Hg<sub>2</sub>AsCl [No. 156] (keeping the Cd<sub>2</sub>AsCl lattice) was studied in HSEsol, where its computed band gap equals 0.00 eV.

Within HSEsol, B<sub>2</sub>NP [No. 8] is found to have a computed band gap of 0.00 eV.